{"formula": "K2Ca3I8", "sg": "C2/m", "xc": "r²SCAN+rVV10", "energy of formation [eV/atom]": -1.78}
{"formula": "Sr4Pd3Ge", "sg": "Pmm2", "xc": "DFT-r2SCAN", "energy of formation [eV/atom]": -0.62}
{"formula": "hexagonal GeSb4Te7", "sg": "P-3m1", "xc": "r²SCAN+D4", "energy of formation [eV/atom]": -0.11, "expt.": "formation enthalpy -135.32 kJ/mol (layered tetradymite-like, 298 K, silver-saturated, extrapolated from 455-505 K, EMF of galvanic cells)"}
{"formula": "LiRhAl2", "sg": "Fm-3m", "xc": "DFT-r2SCAN", "energy of formation [eV/atom]": -0.74}